DFT results

- Si<sub>2</sub>N<sub>2</sub>O, lattice Si atom given an initial recoil energy, sinoite structure, axes c < b < a, bonded to 3 N and 1 O, 200-atom cell at 0 K, kicked about 3° off [001], 12° from pointing at a bonded neighbour, on a line that passes 0.2 Å from the Si atom 4.8 Å ahead: r2SCAN molecular dynamics (remark: not checked against measurements) total formation energy of the relaxed defects left by a recoil of 22.6 eV 8.76 eV, total formation energy of the relaxed defects left by a recoil of 24.8 eV 8.60 eV
- AlAs [F-43m], recoiling Al atom, bonded to 4 As, 144-atom cell at 0 K, kicked about 3° off [110], 38° from pointing at a bonded neighbour, on a line that passes 0.2 Å from the Al atom 4.0 Å ahead, one trajectory after a recoil of 11.9 eV: r²SCAN (remark: not checked against measurements) excess energy of the relaxed damaged cell over the undamaged cell 5.43 eV
- AlF<sub>3</sub>, lattice F atom given an initial recoil energy, α-AlF3 structure, bonded to 2 Al, 176-atom cell at 0 K, kicked about 3° off the line of one of its bonds, towards that neighbour, 3° from pointing at a bonded neighbour, 124° from the c axis, on a line that passes 0.1 Å from the Al atom 1.8 Å ahead, one trajectory after a recoil of 56.3 eV: PBEsol on r2SCAN geometries (remark: not checked against measurements) excess energy of the relaxed damaged cell over the undamaged cell 5.26 eV